DFT results

Compound	Symmetry	System	Functional	Remark	Result
clean anatase TiO2(101) surface	-	O atom (bonded to 2 H, and to Ti of the surface; donating 2 H bonds to O) of intact adsorbed H2O, coverage 0.86 × 10¹⁴ cm⁻²	r2SCAN+rVV10	-	bond length O-H 0.97 Å; bond length O-Ti (to the surface) 2.25 Å; shortest hydrogen-bond length from H to its acceptor (donated to O) 2.28 Å; height above the adsorbate-free surface's top heavy atom 1.2 Å
O vacancy near the o-Hf0.5Zr0.5O2(100)/a-Al2O3 interface	-	0.1 Å into the orthorhombic Hf0.5Zr0.5O2 from interface 2, total charge +1, reaction: H in the O vacancy → the vacancy + H on a nearby anion	r2SCAN	one path at one site in one model; the reactants have a lower arrangement; the products have a lower arrangement; only H's modes are counted, with one too many at the saddle; not checked against measurements	zero-point correction to the forward barrier (with hydrogen) -0.022 eV; zero-point correction to the forward barrier (with deuterium) -0.016 eV; zero-point correction to the reverse barrier (with hydrogen) -0.124 eV; zero-point correction to the reverse barrier (with deuterium) -0.088 eV; zero-point correction to the reaction energy (with hydrogen) 0.101 eV; zero-point correction to the reaction energy (with deuterium) 0.072 eV
bare W(110) slab	-	C atom (in C4H10AlO; bonded to 3 H and C; one of 2 alike) of the adsorbed product of the step AlMe2(OiPr) → AlMe(OiPr)* + Me*, coverage 0.88 × 10¹⁴ cm⁻²	r2SCAN ΔSCF on r2SCAN+rVV10 geometries	not checked against measurements; the product may have lower forms	core-level C 1s binding-energy shift (relative to C bonded to 3 H and C in gaseous AlMe2(OiPr), after adding the adsorbate-free surface's work function) -0.42 eV; initial-state part of the C 1s shift (relative to C bonded to 3 H and C in gaseous AlMe2(OiPr), after adding the adsorbate-free surface's work function) 1.47 eV; final-state (screening) part of the C 1s shift (relative to C bonded to 3 H and C in gaseous AlMe2(OiPr), after adding the adsorbate-free surface's work function) -1.89 eV
amorphous InGaZnO_x (In/Ga/Zn molar ratio 2/3/1)	-	O atom (bonded to 2 In and 2 Ga; to 1 In and 2 Ga without the defect; 2.94 Å from the defect) at an O vacancy holding one H (charge +1; as H on metal; the missing O was bonded to 1 In, 2 Ga and 1 Zn; nearest metals Ga at 1.8 Å, Zn at 2.2 Å, In at 2.4 Å, Ga at 3.1 Å and Zn at 3.5 Å)	LAK on r2SCAN geometries	such values missed their lab check; a learned potential made the glass; includes a lasting rearrangement of the glass	quadrupole coupling C_Q of ¹⁷O 2.62 MHz
cubic Y2O3	Ia-3	Fe on Y's site, charge -2, spin 3/2, on the Y site with 6 O at a mean 2.28 Å, about C1 symmetry, nucleus: O with 4 Y at 2.23 to 2.30 Å, 3.77 Å from the atom with the most spin	HSE06	-	isotropic ¹⁷O hyperfine coupling a 2.50 MHz; axial ¹⁷O hyperfine coupling b (A∥ = a + 2b) 0.31 MHz; quadrupole coupling eQVzz/h of ¹⁷O -0.64 MHz; field-gradient asymmetry η 0.48; net spin on the atom (in its Voronoi cell) -0.027 electrons; net s spin on the atom (in its PAW sphere) -0.001 electrons
β-Si3N4(0001) slab with 6.0 NH2 and 6.0 NH surface sites per nm²	-	reaction N-H* + SiH2Me2 → N-SiHMe2* + H2 (first ligand exchange), 1.50 nm² supercell	transition-state theory on rev-vdW-DF2//r2SCAN+rVV10	r2SCAN+rVV10 missed its lab check on barriers	log10 of the rate of crossing the barrier in s⁻¹ (from the gas at 1 Torr, per free site, 100 °C) -14.3; log10 of the rate of crossing the barrier in s⁻¹ (from the gas at 1 Torr, per free site, 200 °C) -11.1; log10 of the rate of crossing the barrier in s⁻¹ (from the gas at 1 Torr, per free site, 300 °C) -9.0; log10 of the rate of crossing the barrier in s⁻¹ (from the gas at 1 Torr, per free site, 400 °C) -7.5; log10 of the rate constant of crossing the barrier in s⁻¹ (from the adsorbed state, 100 °C) -6.6; log10 of the rate constant of crossing the barrier in s⁻¹ (from the adsorbed state, 200 °C) -2.7
elementary step Hf(HCl)(NH2)Cl2* → Hf(NH2)Cl2* + HCl* on HfN(100) with mixed Hf/N termination	-	-	RPBE//rev-vdW-DF2	freeing the products takes more than this barrier; a reactant or product has no intact minimum; further bonds break past the saddle	activation barrier from the adsorbed reactant 0.22 eV
diffusion of the pair of substitutional As and a vacancy on Si sites along the coincidence interface of tetragonal MoSi2(110) with Ti-terminated TiN(111)	-	4:9 coincidence cell, rotation angle 0.1°, TiN strained by 0.9% and 0.6%	PBEsol	the same calculation in r2SCAN missed its lab check; an idealized interface	migration barrier (along [-111]) 2.38 eV; migration barrier (in the plane, perpendicular to [-111]) 2.38 eV; migration barrier in the easiest direction minus the bulk's 1.47 eV; migration barrier in the easiest direction minus the bulk's, plus the segregation energy 0.29 eV
the reaction CH3CH(CH3)OH* → CH3CH(CH3)O* + H* on Ru(0001) precovered with 0.6 cymene per nm²	-	1.59 nm² cell, cymene: p-cymene	harmonic transition-state theory on r2SCAN+rVV10//rev-vdW-DF2	the same calculation in rev-vdW-DF2 missed its lab check on clean surfaces' barriers; may be too fast, as any rise to the separated fragments isn't counted	log10 of the forward rate constant in s⁻¹ (200 °C) 7.7; log10 of the forward rate constant in s⁻¹ (300 °C) 8.6; log10 of the forward rate constant in s⁻¹ (400 °C) 9.2
C	Fd-3m	Al at a substitutional site paired with a single vacancy, charge -2, spin 1/2, about C2h symmetry, nucleus: C with 3 C at 1.50 to 1.52 Å and 1 Al at 2.02 Å, with the most spin, mean of 4 alike	PBEsol on HSE06 geometries	not a gapped ground state in this method	isotropic ¹³C hyperfine coupling a 55.8 MHz; axial ¹³C hyperfine coupling b (A∥ = a + 2b) 16.5 MHz; net spin on the atom (in its Voronoi cell) 0.147 electrons
amorphous InGaZnO_x (In/Ga/Zn molar ratio 1/3/2)	-	Ga atom (bonded to 4 O; 3.20 Å from the defect) at an O vacancy with one H 3.9 Å away (charge -1; as H on metal; the missing O was bonded to 1 Ga and 3 Zn; the metals nearest to the vacant site are Ga at 1.6 Å, Zn at 1.6 Å, Ga at 2.0 Å, Ga at 3.2 Å and Ga at 3.3 Å)	r2SCAN	not checked against measurements; a learned potential made the glass; it may ionize in a larger cell; metals trap two of the electrons, and in HSE06 such forms are almost never as stable as charge +1; without the cell's charged background, about 0.2 eV higher per unit of positive charge; with the core hole its sign may differ	initial-state Ga 1s binding-energy shift (relative to its element's mean in the defect-free film) -0.17 eV; initial-state Ga 1s binding-energy shift (relative to the same atom without the defect) -0.04 eV
otherwise clean InSb(110)	-	reaction Cl* + H* → HCl(g) (recombinative desorption) at two top atoms that face each other across a trough (In-Cl and Sb-H), 1.80 nm² cell	transition-state theory on rev-vdW-DF2//r2SCAN+rVV10	r2SCAN+rVV10 missed its lab check on barriers; the products lie above the transition state	log10 of the rate constant of crossing the barrier in s⁻¹ (300 °C) 9.8; log10 of the rate constant of crossing the barrier in s⁻¹ (400 °C) 10.2; log10 of the rate constant of crossing the barrier in s⁻¹ (500 °C) 10.5
amorphous ternary oxide containing gallium and zinc in a mole ratio of 1 to 2	-	Ga atom (bonded to 4 O at 1.79 to 1.88 Å), pristine, quenched model 3	LAK on r2SCAN geometries	such values missed their lab check; a learned potential made the glass; the sign means little, as η is near 1	quadrupole coupling C_Q of ⁷¹Ga -14.2 MHz
baddeleyite (ZrO2)	-	Zr-site Nb paired with Zr-site Y, charge-state-specific ground-state geometry	HSEsol	the supercell may bias an open shell's anisotropy; not checked against measurements	lowest principal value of the elastic dipole (positive if it expands the crystal) (charge -1, Fermi level at the valence band top) 3.5 eV; middle principal value of the elastic dipole (positive if it expands the crystal) (charge -1, Fermi level at the valence band top) 4.6 eV; highest principal value of the elastic dipole (positive if it expands the crystal) (charge -1, Fermi level at the valence band top) 8.9 eV
atomic O adsorbed on Al-terminated γ-TiAl(110) precovered with 13.9 N per nm²	-	surface cell area 1.37 nm²	optB88-vdW//rev-vdW-DF2	the same calculation in rev-vdW-DF2 missed its lab check on clean surfaces; the surface itself rearranges; the layer rearranges into a lower form than its reference; an adsorbed state may be short-lived; the layer has a lower arrangement that the search missed; may include a further rebuilding of the surface	formation energy (against H2O(g) and H2(g)) -2.90 eV; change in adsorption energy from the clean surface (positive if weaker) -0.67 eV
Ge4SeS3	P-1	Zr on Ge's site, an ordered alloy, on the 2i site with 2 S + 1 Se neighbours at a mean 2.48 Å	r2SCAN+rVV10	-	Bader charge of the Zr atom (defect charge +2) 2.06 e; Bader charge of the Zr atom (defect charge +1) 1.83 e